DFT results

Pa2CoBiO8 in I-4, No. 82 by r²SCAN+U → largest spin moment within a sphere 2.94 μB